With HSE06 (partly with r2SCAN force constants) + T-matrix and Boltzmann transport, we obtain for Cl on As's site in zinc-blende InAs [F-43m] (charge +2, no free-carrier scattering, 1e20 defects/cm³) (remark: the same calculation in r2SCAN missed its lab check on dopants that give free carriers; the defect's scattering is probably a little low) a mean phonon-defect scattering rate (0.5 THz) of 0.52 ns⁻¹, a mean phonon-defect scattering rate (1 THz) of 36 ns⁻¹, a mean phonon-defect scattering rate (1.5 THz) of 43 ns⁻¹ and a mean phonon-defect scattering rate (2 THz) of 54 ns⁻¹.

With r2SCAN + T-matrix and Boltzmann transport, we obtain for N-site F (F_{N}) in c-BN (q = +1, 1 unpaired spin, defect density 1e20 cm⁻³, without phonon-carrier scattering) (remark: this method missed its lab check on dopants that give free carriers; the defect's scattering is probably a little low; leaves out scattering by the defect's spin or reorientation; rough, as an atom is too loosely held to be harmonic) a mean phonon-defect scattering rate (3 THz) of 19 ns⁻¹, a mean phonon-defect scattering rate (4 THz) of 4.7 ns⁻¹, a mean phonon-defect scattering rate (6 THz) of 7.2 ns⁻¹, a mean phonon-defect scattering rate (8 THz) of 120 ns⁻¹, a mean phonon-defect scattering rate (12 THz) of 89 ns⁻¹ and a mean phonon-defect scattering rate (16 THz) of 120 ns⁻¹.